Calculated properties

crystal & case & method & remark & result \\
\hline
P substituting for Sc at the Σ3 (112)[1-10] symmetric tilt grain boundary in L12 Al3Sc & solute coverage of 0.61 nm⁻² & PBEsol + Landauer transport & the same calculation in r2SCAN missed its lab check on pure metals' clean boundaries; may not be converged & solute-induced increase in specific grain boundary resistance 0.040 fΩ m²; RA 1.77 fΩ m²; ⟨R⟩, average electron reflection probability 50.0 %; Landauer conductance per unit area 0.2822 ×10¹⁵ S/m² \\
interstitial F at the Σ3 (112)[1-10] symmetric tilt grain boundary in CsCl-type RuAl & 4.59 solute atoms per nm² & r²SCAN + Landauer transport & this method missed its lab check on pure metals' clean boundaries; may not be converged & solute-induced increase in specific grain boundary resistance 0.906 fΩ m²; RA 1.56 fΩ m²; ⟨R⟩, average electron reflection probability 68.1 %; Landauer conductance per unit area 0.4361 ×10¹⁵ S/m² \\
NiAl (CsCl structure) Σ3 (112)[1-10] STGB containing Mn substituted for Al & solute coverage of 1.24 nm⁻² & PBEsol + Landauer transport & the same calculation in r2SCAN missed its lab check on pure metals' clean boundaries; what a magnetic solute adds depends strongly on the functional; may not be converged & solute-induced increase in specific grain boundary resistance 0.073 fΩ m²; RA 0.354 fΩ m²; ⟨R⟩, average electron reflection probability 27.1 %; Landauer conductance per unit area 0.7660 ×10¹⁵ S/m² \\
Si substituting for Ti at the (113) twin boundary in C54 TiSi2 & 1.4 solute atoms per nm², with a the shortest axis and c the longest & PBEsol + Landauer transport & the same calculation in r2SCAN missed its lab check on pure metals' clean boundaries; may not be converged & solute-induced increase in specific grain boundary resistance 0.37 fΩ m²; RA 2.02 fΩ m²; ⟨R⟩, average electron reflection probability 54.9 %; Landauer conductance per unit area 0.2711 ×10¹⁵ S/m² \\
O at the symmetric tilt GB in hcp Ru with boundary plane (11-23) and tilt axis [1-100] & interstitial solute, areal density 1.21 nm⁻² & r²SCAN + Landauer transport & this method missed its lab check on pure metals' clean boundaries; may not be converged & solute-induced increase in specific grain boundary resistance -0.032 fΩ m²; RA 0.617 fΩ m²; ⟨R⟩, average electron reflection probability 51.8 %; Landauer conductance per unit area 0.8397 ×10¹⁵ S/m² \\
C interstitial at the 48.9° asymmetric Σ51 (1 -4 0)/(-10 -2 7) grain boundary in bcc Mo & site ranked 1 of 123 by stability with a machine-learned interatomic potential (1 = most stable), 0.81 solute atoms/nm² & PBEsol + Landauer transport & the same calculation in r2SCAN missed its lab check on pure metals' clean boundaries & solute-induced increase in specific grain boundary resistance -0.027 fΩ m²; RA 0.955 fΩ m²; mean reflection coefficient for electrons arriving from the (1 -4 0) grain 55.6 %; mean reflection coefficient for electrons arriving from the (-10 -2 7) grain 53.3 %; Landauer conductance per unit area 0.5705 ×10¹⁵ S/m² \\
O interstitial at the (2 -3 5)/(-1 0 -1) asymmetric GB (104°) of NiSi (MnP structure) & site ranked 49 of 156 by stability with a machine-learned interatomic potential (1 = most stable), 0.79 solute atoms/nm² & r²SCAN + Landauer transport & this method missed its lab check on pure metals' clean boundaries; may depend on the cell's size; may not be converged & solute-induced increase in specific grain boundary resistance 0.090 fΩ m²; RA 2.02 fΩ m²; mean reflection coefficient for electrons arriving from the (2 -3 5) grain 53.1 %; mean reflection coefficient for electrons arriving from the (-1 0 -1) grain 56.6 %; Landauer conductance per unit area 0.2709 ×10¹⁵ S/m² \\
Si at the Σ11 (113)[1-10] symmetric tilt grain boundary in fcc Rh & substituting for Rh, 2.78 solute atoms per nm² & PBEsol + Landauer transport & the same calculation in r2SCAN missed its lab check on pure metals' clean boundaries; may not be converged & solute-induced increase in specific grain boundary resistance 0.141 fΩ m²; RA 0.342 fΩ m²; ⟨R⟩, average electron reflection probability 44.5 %; Landauer conductance per unit area 1.301 ×10¹⁵ S/m² \\
C_i at the asymmetric Σ17 61.9° (1 -5 5)/(-7 -1 1) GB in fluorite CoSi2 & site ranked 14 of 107 by stability with a machine-learned interatomic potential (1 = most stable), 0.99 solute atoms/nm² & r²SCAN + Landauer transport & this method missed its lab check on pure metals' clean boundaries; may not be converged & solute-induced increase in specific grain boundary resistance -0.21 fΩ m²; RA 2.76 fΩ m²; mean reflection coefficient for electrons arriving from the (1 -5 5) grain 68.9 %; mean reflection coefficient for electrons arriving from the (-7 -1 1) grain 68.5 %; Landauer conductance per unit area 0.2491 ×10¹⁵ S/m² \\
fcc Cu Σ3(111)[1-10] symmetric tilt GB (coherent twin) with Zn solute & taking the place of copper atoms, 3.01 solute atoms per square nanometre & LAK + Landauer transport & the same calculation in r2SCAN missed its lab check on pure metals' clean boundaries; the solute hardly binds there; the solute's site lies off the boundary plane; may not be converged & solute-induced increase in specific grain boundary resistance 0.0032 fΩ m²; RA 0.0289 fΩ m²; ⟨R⟩, average electron reflection probability 3.12 %; Landauer conductance per unit area 1.081 ×10¹⁵ S/m² \\
N at the Σ5 (210)[001] symmetric tilt grain boundary in fcc Ir & interstitial, 1.21 solute atoms per nm² & PBEsol + Landauer transport & the same calculation in r2SCAN missed its lab check on pure metals' clean boundaries; may not be converged & solute-induced increase in specific grain boundary resistance 0.049 fΩ m²; RA 0.500 fΩ m²; ⟨R⟩, average electron reflection probability 50.8 %; Landauer conductance per unit area 1.015 ×10¹⁵ S/m² \\
P on the Al site at the (101)[010] symmetric tilt grain boundary of θ-CuAl2 & solute coverage of 1.08 nm⁻² & PBEsol + Landauer transport & the same calculation in r2SCAN missed its lab check on pure metals' clean boundaries; a lower structure of the clean boundary exists; may not be converged & solute-induced increase in specific grain boundary resistance 0.090 fΩ m²; RA 0.728 fΩ m²; ⟨R⟩, average electron reflection probability 42.4 %; Landauer conductance per unit area 0.5826 ×10¹⁵ S/m² \\
Ti-doped Σ5 (310)[001] symmetric tilt grain boundary in fcc Al & taking the place of aluminum atoms, 3.96 solute atoms per square nanometre & PBEsol + Landauer transport & the same calculation in r2SCAN missed its lab check on pure metals' clean boundaries; the solute hardly binds there; the solute's site lies off the boundary plane; the solute changed the boundary's structure; may not be converged & solute-induced increase in specific grain boundary resistance 0.446 fΩ m²; RA 0.764 fΩ m²; ⟨R⟩, average electron reflection probability 53.7 %; Landauer conductance per unit area 0.7030 ×10¹⁵ S/m² \\